At the harmonic transition-state theory on optB88-vdW//rev-vdW-DF2 level, the reaction CC(O)O* → CO2* + C* on Ru(0001) (remark: the same calculation in rev-vdW-DF2 missed its lab check on barriers) shows a log10 k_f(200 °C) in s⁻¹ of 8.8, a log10 k_f(300 °C) in s⁻¹ of 9.6, a log10 k_f(400 °C) in s⁻¹ of 10.2 and a log10 of the site-normalized backward rate constant in s⁻¹ at unit coverages, 300 °C of 7.0.
According to harmonic transition-state theory on rev-vdW-DF2, the reaction MoCp2* → Mo(cyclo[CCHCHCHCH])(Cp)* + H* on Si-terminated Mo3Si(110) (remark: this method missed its lab check on barriers) has a log10 k_f(200 °C) in s⁻¹ of 10.1, a log10 k_f(300 °C) in s⁻¹ of 10.7, a log10 k_f(400 °C) in s⁻¹ of 11.2 and a log10 of the site-normalized backward rate constant in s⁻¹ at unit coverages, 300 °C of 3.3.
According to harmonic transition-state theory on RPBE//rev-vdW-DF2, bond scission in SiHN(CH3)2* yielding SiN(CH3)2* + H* on hexagonal MoSi2(10-11) terminated by Si atoms has a log10 k_f(200 °C) in s⁻¹ of 5.2, a log10 k_f(300 °C) in s⁻¹ of 6.7, a log10 k_f(400 °C) in s⁻¹ of 7.7 and a log10 of the site-normalized backward rate constant in s⁻¹ at unit coverages, 300 °C of 0.5.
At the harmonic transition-state theory on RPBE//rev-vdW-DF2 level, BO(ads) → B(ads) + O(ads) on δ-Ni2Si(100) (Ni-terminated, cell axes b < a < c) shows a log10 k_f(200 °C) in s⁻¹ of -10.4, a log10 k_f(300 °C) in s⁻¹ of -6.4, a log10 k_f(400 °C) in s⁻¹ of -3.6 and a log10 of the site-normalized backward rate constant in s⁻¹ at unit coverages, 300 °C of 6.5.
At the harmonic transition-state theory on optB88-vdW//rev-vdW-DF2 level, *CH3CH2O → *CH3CHO + *H over Mo(110) (remark: the same calculation in rev-vdW-DF2 missed its lab check on barriers) shows a log10 k_f(200 °C) in s⁻¹ of 4.9, a log10 k_f(300 °C) in s⁻¹ of 6.3, a log10 k_f(400 °C) in s⁻¹ of 7.3 and a log10 of the site-normalized backward rate constant in s⁻¹ at unit coverages, 300 °C of 5.0.
According to harmonic transition-state theory on rev-vdW-DF2, Si2Cl6* → 2 SiCl3* on Si-terminated TaSi2(10-12) (remark: this method missed its lab check on barriers; a lower path, on which other bonds change too, may exist; DFT didn't follow the whole path) has a log10 k_f(200 °C) in s⁻¹ of 6.3, a log10 k_f(300 °C) in s⁻¹ of 7.4, a log10 k_f(400 °C) in s⁻¹ of 8.2, a log10 of the site-normalized backward rate constant in s⁻¹ at unit coverages, 300 °C of -4.3 and a base-10 logarithm of the reactive sticking coefficient at 300 °C of -5.5.
According to harmonic transition-state theory on rev-vdW-DF2, C2H2* → CHC* + H* on Al/Sc-terminated Al3Sc(111) (remark: this method missed its lab check on barriers) has a log10 k_f(200 °C) in s⁻¹ of -0.4, a log10 k_f(300 °C) in s⁻¹ of 2.0, a log10 k_f(400 °C) in s⁻¹ of 3.7, a log10 of the site-normalized backward rate constant in s⁻¹ at unit coverages, 300 °C of 4.2 and a base-10 logarithm of the reactive sticking coefficient at 300 °C of 0.0.
According to harmonic transition-state theory on RPBE//rev-vdW-DF2, CF3CO* → CF3* + CO* on Rh(111) precovered with 6.0 O atoms/nm² (1.01 nm² cell) (remark: the layer rearranges into a higher form than its reference, and a lower one may exist) has a log10 k_f(200 °C) in s⁻¹ of -0.6, a log10 k_f(300 °C) in s⁻¹ of 2.0, a log10 k_f(400 °C) in s⁻¹ of 3.9 and a log10 of the site-normalized backward rate constant in s⁻¹ at unit coverages, 300 °C of -8.1.